First-principles data

## Pt₆B (C2/c), (001) slab
RPBE results
E_ad of C using RPBE: 2.18 eV

## CaSnGeO₅ (C2/c)
DFT (r2SCAN) results
ρ: 5.03 g/cm^3
energy above the lowest-energy combination of other phases: -16 meV/atom
E_coh per atom: 5.23 eV/atom

## Nb3AlC2 (P63/mmc)
r²SCAN+rVV10 results
E_form: -0.7 eV/atom

## Ag2Al2Te3S (C2)
r²SCAN+rVV10 results
ρ: 5.14 g/cm^3
energy above the lowest-energy combination of other phases: 37 meV/atom
E_coh per atom: 3.55 eV/atom

## Co₃Pt₂Ga₈ (Cmmm)
DFT (r2SCAN) results
magnetization M: 0.0 μB/atom

## AgIn(SeO₄)₂ (C2/m)
DFT (r2SCAN) results
r2SCAN electronic dielectric constant: 3.21

## Ba₈CrZn₇As₈F₈ (I4̄m2)
r²SCANh results
atomic volume: 21 Å³ per atom

## La₂MoO₆ (I4̄2m)
DFT (r2SCAN) results
E_form: -3.1 eV/atom

## cubic Laves phase YNi₂
DFT (r2SCAN) results
elongation of the equilibrium crystal shape: 1
flatness of the minimum-surface-energy crystal shape: 1
average surface energy γ_avg of the Wulff particle: 1.604 J/m2
ΔE_f (5 nm particle): -0.183 eV/atom
sphericity of the equilibrium crystal shape: 0.98

## orthorhombic MgSiN2 (Pna21), interstitial Li
DFT (r2SCAN) results
excess volume of the cell with one added Li atom over the pristine cell: 9.2 Å3

## Y₇HgZr₈N₁₆ (P1̄)
DFT (PBEsol) results
shear modulus of elasticity: 138 GPa
modulus of elasticity in tension: 341 GPa

## Li₃LaBi₂ (P3̄m1)
DFT (r2SCAN) results
ρ: 6.50 g/cm^3
energy above the lowest-energy combination of other phases: -28 meV/atom
E_coh per atom: 3.09 eV/atom

## Al₂Si₂O₇ (C2/c)
r²SCAN+rVV10 results
compression modulus: 148 GPa

## NiSi₆₄ (R3̄m), interstitial fluorine atom (Fᵢ)
DFT (r2SCAN) results
excess volume of the cell with one added F atom over the pristine cell: 8.6 Å3
net spin moment change of the simulation cell after inserting one fluorine atom: 0.00 μB

## Ti₂Re (P3̄m1)
r²SCAN+rVV10 results
atomic volume: 15 Å³ per atom

## Zr₅CuSn₃ (P6₃/mcm)
DFT (r2SCAN) results
compression modulus: 118 GPa

## K₄BaI₆ (Cmcm)
r²SCAN+rVV10 results
E_form: -1.8 eV/atom

## Cs₄HfSe₄ (I4̄2m)
r²SCAN+rVV10 results
ρ: 4.54 g/cm^3
energy above the lowest-energy combination of other phases: 29 meV/atom
E_coh per atom: 3.82 eV/atom

## YZrSb (I4/mmm), (001) slab
DFT (r2SCAN) results
surface energy per unit area: 0.9 J/m2

## Hf₄BeN₂ (Cmcm), (131) slab
DFT (r2SCAN) results
surface energy per unit area: 2.3 J/m2

## InAsO₃ (Pnma)
HSE06 with spin-orbit coupling results
theoretical E_g: 3.3 eV

## ordered Ta₂Te₀.₅Se₀.₅ (P4mm)
r²SCAN+D4 results
energy of exfoliation: 24.1 meV Å⁻²
non-dispersion part of the exfoliation energy: 8.66 meV Å⁻²

## cubic BaNbO₃, (211) slab
DFT (r2SCAN) results
surface energy per unit area: 1.5 J/m2

## Mn₂TiTe₄ (C2/m)
r²SCAN+rVV10 results
atomic volume: 26 Å³ per atom